Computed values

At the PBEsol at r2SCAN's lattice level, a N_O-V_O pair in alpha-Al2O3 (defect charge 0, C1 point symmetry) shows a ⟨d(N–Al)⟩ over 4 Al neighbors of the defect N of 1.865 angstrom.